Calculated properties

a free-standing (100) film of 2 cation layers cut from cubic (Fm-3m) HfO2, bare, held to its symmetry
functional: r2SCAN+rVV10
remark: not checked against measurements; keeps its phase only while its symmetry is held; the k-mesh can miss a band edge
electron affinity (from the bulk band edge, mean of both faces): 4.39 eV

a free-standing (011) film of 8 cation layers cut from monoclinic (P21/c) ZrO2, at +3% biaxial strain, bare
functional: r2SCAN+rVV10
remark: not checked against measurements; the k-mesh can miss a band edge
electron affinity (from the bulk band edge, mean of both faces): 2.03 eV

a free-standing (011) film of 8 cation layers cut from monoclinic (P21/c) Hf0.5Zr0.5O2, Hf and Zr in alternate planes, in-plane lattice relaxed, with areas as cut, bare
functional: HSE06 on r2SCAN+rVV10 geometries
remark: not checked against measurements; the k-mesh can miss a band edge
electron affinity (from the bulk band edge, mean of both faces): 1.73 eV